compound  space group  lab value  theory  ion-clamped dielectric constant
orthorhombic I  Cmce, orthorhombic  -  HSE06+D3  8.46
NaCl-type RbI  -  electronic permittivity = 2.6 (square of refractive index)  DFT (LDA)  3.04
green phase BaTm2CuO5  -  -  DFT (LDA)  8.67
marshite (CuI)  -  electronic permittivity = 5.5 (zincblende)  RPBE  6.02